First-principles data

formula  space group  system  theory  unit-cell parameter a [Å]  unit cell dimension b [Å]  lattice parameter c [Å]  theoretical density [g/cc]  average distance from each atom to its closest neighbor [Å]  distance from tungsten to the closest atom in its first coordination shell [Å]
orthorhombic NbWO4  #65  pressure: 2 GPa  PBE  7.006  7.069  2.784  8.206  2.000  1.964